Calculated properties

rhombohedral Bi2AsTe(10-10) slab (#166), film thickness 7.8 Å; r2SCAN+SOC (remark: doubtful: it includes the strain energy of another functional's geometry); surface energy: 0.31 J/m2
orthorhombic Sr2Cu2Zn(100) slab (#71), film thickness 6.3 Å; r2SCAN+SOC (remark: doubtful: it includes the strain energy of another functional's geometry); surface energy: 0.75 J/m2
VWMoGe6 (Fmm2), (100) surface, 4.6 Å film; r²SCAN; surface energy: 1.58 J/m2
ScSbTe (Pnma), (001) surface, 14.5 Å film; BEEF-vdW (remark: doubtful: it includes the strain energy of another functional's geometry); surface energy: 0.48 J/m2